{"compound": "Sr2TiIrO6", "space_group": "#87", "method": "PBEsol", "E_form [eV/atom]": -2.52}
{"compound": "Mn2Fe3PdNi4", "space_group": "#99", "method": "PBE", "E_form [eV/atom]": -0.02}
{"compound": "LiMg7", "space_group": "#187", "method": "r2SCAN", "remark": "doubtful: it includes the strain energy of another functional's geometry", "E_form [eV/atom]": -0.01}
{"compound": "Co2AgCu3", "space_group": "#6", "method": "r2SCAN", "remark": "doubtful: it includes the strain energy of another functional's geometry", "E_form [eV/atom]": 0.21}
{"compound": "GeO", "space_group": "Cmc21", "method": "LDA", "E_form [eV/atom]": -1.17, "expt.": "GeO (phase not stated): formation enthalpy = -261.9 kJ/mol (298 K)"}
{"compound": "Ge3Sn3N8", "space_group": "#6", "method": "PET-OMat-S+D3(BJ) (machine-learned potential)", "E_form [eV/atom]": 0.06}
{"compound": "W2MoReS8", "space_group": "P3m1", "method": "rev-vdW-DF2", "remark": "doubtful: it includes the strain energy of another functional's geometry", "E_form [eV/atom]": -0.87}
{"compound": "Cs2LiGdCl6 elpasolite", "method": "PBE+U", "E_form [eV/atom]": -2.52}
{"compound": "SrCa3Zn2N4", "space_group": "#38", "method": "PBE+D3(BJ)", "E_form [eV/atom]": -0.75}
{"compound": "RbLaZr2O6", "space_group": "#123", "method": "SevenNet-l3i5 (machine-learned potential)", "E_form [eV/atom]": -3.11}
{"compound": "Li2Mg", "space_group": "#227", "method": "PBEsol", "E_form [eV/atom]": -0.01}
{"compound": "Sc2BN3", "space_group": "C2/m", "method": "PET-OMat-S (machine-learned potential)", "E_form [eV/atom]": -1.13}
{"compound": "SnGe8Si", "space_group": "#8", "method": "SevenNet-0 (machine-learned potential)", "E_form [eV/atom]": 0.01}
{"compound": "Sc4Al3N7", "space_group": "#71", "method": "PBEsol", "E_form [eV/atom]": -1.71}
{"compound": "BaCrSb2", "space_group": "#139", "method": "SevenNet-0 (machine-learned potential)", "E_form [eV/atom]": -0.46}
{"compound": "CaZrSi2", "space_group": "Amm2", "method": "PBEsol", "E_form [eV/atom]": -0.64}
{"compound": "Mg14SiBi", "space_group": "#38", "method": "SevenNet-l3i5 (machine-learned potential)", "E_form [eV/atom]": 0.03}
{"compound": "In2NAs", "space_group": "P3m1", "method": "PW91", "E_form [eV/atom]": 0.06}
{"compound": "ScInGa2O6", "space_group": "#146", "method": "r2SCAN", "remark": "doubtful: it includes the strain energy of another functional's geometry", "E_form [eV/atom]": -2.42}
{"compound": "CoCu3", "space_group": "#65", "method": "PBEsol", "E_form [eV/atom]": 0.12}
{"compound": "CsRbZrI6", "space_group": "F-43m", "method": "PBE", "E_form [eV/atom]": -1.40}
{"compound": "Mg2HgZn2Te5", "space_group": "#160", "system": "R3m atomic arrangement with 12% mixed pairs", "method": "PBEsol", "remark": "doubtful: it includes the strain energy of another functional's geometry", "E_form [eV/atom]": -0.47}
{"compound": "cubic CsGeI3", "space_group": "Pm-3m", "method": "LDA", "E_form [eV/atom]": -1.29}
{"compound": "K2FeTe2O6", "space_group": "C2/m", "method": "PBE+U", "E_form [eV/atom]": -1.70}